{"compound": "amorphous gallium zinc oxide with an atomic Ga:Zn ratio of 1:1", "system": "O atom (bonded to 3 Ga; 3.03 Å from the defect) at an O vacancy (charge 0; the missing O was bonded to 2 Ga and 1 Zn; nearest metals Ga at 1.5 Å, Ga at 1.6 Å, Zn at 2.3 Å, Zn at 3.3 Å and Ga at 3.6 Å)", "method": "DFT-r2SCAN", "remark": "such values missed their lab check; a learned potential made the glass", "¹⁷O quadrupolar coupling constant C_Q [MHz]": 4.98, "η (EFG)": 0.47}
{"compound": "clean c-TaN(100) with a distorted structure", "system": "Si atom (in C3H9Si; bonded to 3 C, and to N of the surface) of reacted SiMe3(OMe) (split into C3H9Si (on N) and CH3O (on Ta)), coverage = 0.65/nm2", "method": "r2SCAN on r2SCAN+rVV10 geometries", "remark": "the thin slab distorts; the surface is metastable, as it has a lower form; other products may be lower", "Bader atomic charge q(Si) in the electronic ground state [e]": 2.84, "Bader charge on Si in the core-hole state, including the charge of the hole [e]": 2.11, "change in adsorbate Bader electron population from the ground state to the core-hole state (overestimates electron transfer)": 0.61}
{"compound": "dissociation N2O* → NO* + N* on the Mo(110) surface precovered with 1.1 toluene molecules per nm²", "system": "A = 1.75 nm²", "method": "rev-vdW-DF2", "remark": "this method missed its lab check on clean surfaces' barriers; the clean surface's cell may differ in width; the clean surface's value is doubtful; the top lies below the separated reactants or products", "transition-state energy relative to that on the clean surface, both referenced to the gas phase [eV]": -0.04}
{"compound": "rock salt Al0.67Sc0.33N with As on 4.17% of the anion sites", "system": "0 GPa, Al32Sc16N46As2 quasirandom supercell, single configuration", "method": "r2SCAN+rVV10", "effective coordination of Al atoms": 5.2, "mean bond distance of Al to its bonded neighbours [Å]": 2.042, "effective coordination of Sc atoms": 5.7, "mean bond distance of Sc to its bonded neighbours [Å]": 2.190, "effective coordination of N atoms": 5.3, "mean bond distance of N to its bonded neighbours [Å]": 2.083}
{"compound": "α-Al2O3", "space_group": "R-3c", "system": "C on O's site next to Y on Al's site, charge +1, spin 1/2, about C1 symmetry, nucleus: Al with 5 O at 1.84 to 1.99 Å and 1 C at 1.98 Å, 1.98 Å from the atom with the most spin", "method": "DD-PBE0 on HSE06 geometries", "remark": "a lower, rearranged state exists; the isotropic part lacks core polarization", "a_iso(²⁷Al) [MHz]": -35.2, "²⁷Al dipolar hyperfine coupling b (A_∥ = a_iso + 2b) [MHz]": 0.68}
{"compound": "the aqueous cleavage of the Si-N bond of SiF3-N(CH3)2 (a cluster model of SiCN) by water (helped by H3PO4)", "system": "3 further explicit waters, etchant at 1 mol/L, associative path", "method": "ωB97M-V/SMD//B3LYP-D4", "remark": "this method missed its lab check; rough, as its top isn't a saddle; ωB97M-V's Si-N barriers are far below those from measured etch rates", "gas-phase electronic term ΔE‡_gas of the Gibbs energy of activation at 25 °C [kJ mol⁻¹]": 46.2, "continuum solvation term of the activation Gibbs energy ΔG‡ at 25 °C [kJ mol⁻¹]": 46.7, "contribution of the zero-point energy change to the free energy of activation at 25 °C [kJ mol⁻¹]": -20.3, "thermal enthalpy contribution to the Gibbs free energy of activation at 25 °C [kJ mol⁻¹]": 6.4, "entropic contribution (−TΔS‡) to the Gibbs free energy of activation at 25 °C [kJ mol⁻¹]": -16.6}
{"compound": "rearranged form of bare β-Si3N4(0001)", "system": "one impact of a neutral 50 eV Ar atom, incident along the normal, aimed at a point 0.1 Å from the highest atom, which is N, on a line that passes 0.10 Å from N at the top and 1.47 Å from Si 0.6 Å below the top, slab at 0 K, depths below the host's highest atom, negative above it", "method": "r2SCAN molecular dynamics", "remark": "one trajectory, not a mean", "total kinetic energy of the slab atoms after 0.8 fs [eV]": 0.00, "total kinetic energy of the slab atoms after 5 fs [eV]": 0.00, "total kinetic energy of the slab atoms after 9.2 fs [eV]": 0.05, "total kinetic energy of the slab atoms after 13.5 fs [eV]": 1.15, "total kinetic energy of the slab atoms after 19.1 fs [eV]": 11.54, "total kinetic energy of the slab atoms after 27.4 fs [eV]": 25.93}
{"compound": "wurtzite GaN", "space_group": "P6_3mc, No. 186", "system": "beryllium-magnesium pair (Be_Ga–Mg_Ga), N↑ − N↓ equivalent to 1 μB at q = -1 and 0 μB at q = -2", "method": "DD-r2SCAN", "remark": "the pair isn't bound at some charges", "(-2/-1) double acceptor level above the valence band [eV]": 1.20, "(-2/-1) double acceptor level below the conduction band [eV]": 2.49}